Task: estimate the HSE06 on r²SCAN+rVV10 geometries result for a free-standing (100) film of 6 cation layers cut from antipolar orthorhombic (Pbca) ZrO2 (indexed on a 10.1 × 5.3 × 5.1 Å cell, with 1 × (O replaced by NH) on each face per 27 Å² cell) (remark: not checked against measurements; sensitive to the arrangement of H; the k-mesh can miss a band edge).
Answer: depth of the bulk conduction band minimum below the mean vacuum level of the two faces 2.20 eV

Q: What does RPBE give for hexagonal zirconium diboride (ZrB2) [P6/mmm] (AlB2 prototype, fully relaxed shear in the (0001)[2-1-10] slip system)?
A: The shear component of the Cauchy stress at an imposed shear strain of 1.4% is 3.38 GPa, the shear component of the Cauchy stress at an imposed shear strain of 3.5% is 8.38 GPa, the shear component of the Cauchy stress at an imposed shear strain of 7% is 16.3 GPa, the shear component of the Cauchy stress at an imposed shear strain of 10.5% is 23.5 GPa, the shear component of the Cauchy stress at an imposed shear strain of 14% is 29.4 GPa and the shear component of the Cauchy stress at an imposed shear strain of 17.5% is 34.2 GPa.

Task: estimate the TASK on r²SCAN geometries result for β-Ga2O3 (C2/m) with Zr on 8.33% of the Ga sites (3.2×10²¹ cm⁻³) (periodic array of neutral dopants, site beside 6 O, at the undoped r2SCAN lattice, no spin-orbit coupling) (remark: not checked against measurements; the band is ill-defined, so it's taken as rigid; the Fermi level is uncertain; dopant states pin the Fermi level, so the carrier count is an estimate).
Answer: Fermi energy EF above the conduction-band minimum (CBM) 1.636 eV

Task: estimate the PBEsol on r²SCAN geometries result for Ir_i in amorphous Ta36Si14N50 (geometry-optimized from the largest cavities, site average) (remark: the same calculation in r2SCAN missed its lab check; a learned potential made the glass; the glass settled further at some sites; single hops understate the barrier to diffusion).
Answer: lowest single-hop migration barrier 1.63 eV and formation energy of the saddle-point configuration of the lowest-barrier hop, with μ_Ir = E(bulk Ir) 1.82 eV

Task: estimate the RPBE result for Ni at a (11-22)[1-100] STGB in hcp Ru (solute coverage 1.06 atoms/nm²) (remark: the same calculation in r2SCAN missed its lab check).
Answer: segregation energy at the most stable site, relative to the most stable site in bulk Ru (negative = bound) -0.16 eV

Q: What does HISS give for an O vacancy with added H near the interface of amorphous Al2O3 on amorphous InGaZn4O7 (2.2 Å into the amorphous InGaZn4O7 from interface 1) (remark: one site in one model; a lower structure may be missing; the passivant doesn't stay bonded at the defect; includes a wider rearrangement of the stack; its depth differs with its charge; not checked against measurements)?
A: The ΔE_pass relative to H2 molecules, EF at mid-gap of a-InGaZn4O7 (negative = exothermic) is -1.24 eV.

Task: estimate the r2SCAN result for an O atom (bonded to 2 In and 2 Zn at 1.95 to 2.21 Å) in amorphous In-Ga-Zn oxide (In:Ga:Zn = 3:1:2) (defect-free, quenched sample 6) (remark: such values missed their lab check; a learned potential made the glass).
Answer: nuclear quadrupole coupling constant C_Q of ¹⁷O 1.52 MHz and EFG asymmetry parameter η 0.45

Q: What does r²SCAN-D4//ωB97X-D3(BJ) give for gaseous Si(SiMe3)F3 (name: trifluoro(trimethylsilyl)silane) (remark: not checked against measurements; the ion is at best metastable)?
A: The negative-ion vertical detachment energy is 1.11 eV.

Q: What does a collision-limit estimate on PBE0-D3(BJ) give for the gas-phase reaction GaH2(NEtMe) → GaH(NEtMe) + H (remark: not checked against measurements)?
A: The upper limit of log10 k∞ (k∞ in s⁻¹) at 200 °C is -19.8, the upper limit of log10 k∞ (k∞ in s⁻¹) at 300 °C is -13.4 and the upper limit of log10 k∞ (k∞ in s⁻¹) at 400 °C is -9.0.

Task: estimate the r²SCAN-D4/SMD//B3LYP-D4 with 12 explicit outer waters result for the acid–base equilibrium [VO(H2O)5]²⁺ ⇌ H⁺ + [VO(OH)(H2O)4]⁺ in aqueous medium (remark: the same calculation in ωB97M-V/SMD missed its lab check; the method's mean absolute error on like measurements is 2.6 log units; a structure keeps a stray imaginary mode).
Answer: ionisation constant pKa at 25 °C 1.0

Q: What does LDA on r²SCAN+rVV10 geometries give for an isolated MgO(110) slab of 5 cation planes built from the B1 (Fm-3m) phase (before adsorption) (remark: not checked against measurements)?
A: The surface energy γ (mean of both faces) is 2.57 J/m2, the energy relative to the bulk rock salt (Fm-3m) phase is 794.8 meV per cation and the magnitude of the vacuum-level offset between the two faces is 0.00 eV.

Q: What does r2SCAN give for an unsupported (110) film with a thickness of 0.76 nm, made of cubic copper (Cu) [Fm-3m] (6 atomic layers thick, top surface covered by an ordered hydrogen overlayer at 5.5 atoms nm⁻²)?
A: The geometry-optimised interlayer separation (layers 1 and 2 from the top) is 1.222 Å, the geometry-optimised interlayer separation (layers 2 and 3 from the top) is 1.282 Å and the geometry-optimised interlayer separation (layers 3 and 4 from the top) is 1.252 Å.

Task: estimate the LDA result for tetragonal ZrO2:C (P42/nmc, C at 6.25% of cations) (fully relaxed Zr30C2O64 supercell, one special quasi-random structure) (remark: not checked against measurements; the tetragonal cell is distorted, and is tetragonal only on average).
Answer: minimum pseudocubic lattice parameter 5.050 Å, intermediate pseudo-cubic cell parameter 5.053 Å and longest cell edge in the pseudocubic setting 5.127 Å

Task: estimate the RPBE//r²SCAN+rVV10 result for the reaction O-Mo(NMe2)3* + H2O → O-Mo(NMe2)2(OH)* + HNMe2 (co-reactant's ligand exchange; following O-H* + Mo(NMe2)4 → O-Mo(NMe2)3* + HNMe2; the grafted Mo is bonded to one O of the surface) on hydroxylated (101) surface of α-cristobalite SiO2, 4.9 OH nm⁻², all single silanols (1.63 nm² simulation cell) (remark: not checked against measurements).
Answer: adsorption energy before reaction (negative if bound) -0.21 eV and reaction energy from separated reactants to separated products -0.11 eV

Task: estimate the transition-state theory on r²SCAN+rVV10 (no better than guessing on published processes) result for the initial uptake of bis(ethylcyclopentadienyl)ruthenium after the inhibitor ethanol (100 Pa; a full layer wherever it stays) on Co(0001) (bare) versus SiOCH, represented by methylated amorphous SiO2 with 2.8 Si–CH3 and 1.4 OH per nm² (precursor supplied at 10 Pa) (remark: this method missed its lab check on sticking probabilities; first steps on ideal surfaces, not a film's selectivity; one patch of a glass that a learned potential made; the slab may have a lower form; this approach missed its lab check on selectivity; uptake on Co(0001) is rough; uptake on SiOCH is rough).
Answer: log10 of the uptake rate ratio of Co(0001) to SiOCH at 250 °C -4.1 and log10 of the uptake rate ratio of Co(0001) to SiOCH at 350 °C -4.3

Q: What does DD-PBE0 give for vacant O site in amorphous In2O3 (electron chemical potential at the CBM, ½O2 as the reservoir) (remark: a learned potential made the glass; not checked against measurements)?
A: The SD of E_form over sites (charge state +2) is 0.63 eV.